{"compound": "Ni3P", "space_group": "I-4", "system": "at 300 K", "method": "DFT-r2SCAN", "wavenumber below which vibrational modes carry 50% of the heat current [cm-1]": 64, "wavenumber below which vibrational modes carry 90% of the heat current [cm-1]": 123}